Compound & Space group & System & Functional & Near-Fermi-level density of states (DOS, window half-width ≈ 0.4 eV) [states/eV per atom] \\
\hline
WTiMo2Te8 & Pmm2 & at 2 GPa & rVV10 & 0.470 \\